Computed values

Task: estimate the DFT (r2SCAN) result for Mg15V (P-6m2) (remark: metallic, and in good metals electrons carry most of the heat).
Answer: bulk over shear modulus 1.54, longitudinal sound speed 6.35 km/s, transverse sound speed 3.75 km/s, mean sound speed 4.15 km/s, Debye temperature 441 K and minimum lattice thermal conductivity 0.98 W/(m K)

Q: What does r2SCAN+rVV10 give for Ce$_{2}$Sb (cerium antimonide) (I4/mmm, no. 139)?
A: The density is 7.34 g/cm³.